Simulation summary

At the DFT (PBEsol) level, tetragonal Ba₃RhNbO₇ (I4mm) shows a length of lattice vector a of 4.064 angstrom, a c-axis lattice parameter of 21.31 angstrom, a mass per unit volume of 6.789 g/cm³, an avg. NN distance rNN of 2.163 angstrom, a shortest O nearest-neighbour distance of 1.923 angstrom and a longest O bond length in the first coordination shell of 2.041 angstrom. According to DFT (PBE), hexagonal Pd₆GeSi₂ (P6̄2m) (under biaxial strain of +2% in the (0001) plane) has an average DOS within approximately ±0.2 eV of the Fermi level of 0.210 states/eV per atom. At the DFT (PBE) level, PdNi2 (P-3m1) shows an average DOS within approximately ±0.2 eV of the Fermi level of 1.621 states/eV per atom, a mean carrier speed at the Fermi energy of 2.602 10⁵ m/s, a spin polarization near EF of -76.47 % and a largest local magnetic moment (spin contribution) of 0.725 μ_B. According to PBE0@PBE, monoclinic GeSi₂N₄ (P2₁/m) (under biaxial strain of +0.5% in the (100) plane) has a theoretical Eg^dir of 5.817 eV. At the DFT (PBE) level, tetragonal Pb₆S₃Se₂Te (P4/mmm) shows a mean atomic volume of 29.5 Å^3/atom. According to WC, tetragonal MnFe₂Ga (I4/mmm) ((001) in-plane biaxial strain of +2.25%, no out-of-plane cell relaxation) has a net magnetization of 0.00 μ_B/atom. At the SevenNet-0 (machine-learned potential) level, monoclinic Pb₃SSe₂ (C2/m) (under biaxial strain of +2.4% in the (001) plane) shows an energy relative to the unstrained structure of 5.169 meV/atom and a half-trace of the in-plane stress tensor (compression negative) of 1.188 GPa. According to PBE+D3, Al2AsP (P3m1) (-1.5% biaxial strain in the (10-10) plane) has a theoretical band gap Eg of 1.54 eV.